4H-silicon carbide [P6_3mc, #186], scandium at the silicon position paired with beryllium at the silicon position, 4H polytype, charge -2, spin 1/2, on the hexagonal site of Si and the quasi-cubic site of Si, about Cs symmetry, nucleus: Si with 4 C at 1.83 to 1.90 Å, 1.83 Å from the atom with the most spin, mean of 2 alike by HSE06 hybrid DFT => spin density integrated over the atom's Voronoi cell 0.005 electrons, l = 0 projected spin population in the atom's PAW sphere -0.004 electrons, p-orbital spin population in the atom's PAW sphere -0.009 electrons, atomic d spin population ρ_d (PAW sphere) 0.011 electrons
monoclinic hafnium oxide [P2_1/c, #14], oxygen monovacancy paired with zirconium at the hafnium position, charge -1, spin 1/2, on the O site with 4 Hf at a mean 2.20 Å, about C1 symmetry, nucleus: Hf with 6 O at 2.08 to 2.21 Å, 3.27 Å from the atom with the most spin by HSE06 hybrid DFT => spin density integrated over the atom's Voronoi cell 0.119 electrons, p-orbital spin population in the atom's PAW sphere 0.002 electrons, atomic d spin population ρ_d (PAW sphere) 0.084 electrons
diamond cubic silicon, sodium interstitial paired with a platinum substitutional, charge 0, spin 1/2, about C1 symmetry, nucleus: Pt with 4 Si at 2.32 to 2.38 Å and 1 Na at 2.67 Å, part of the defect and with the most spin by PBEsol on HSE06 geometries (remark: the ground state is unsure) => spin density integrated over the atom's Voronoi cell 0.155 electrons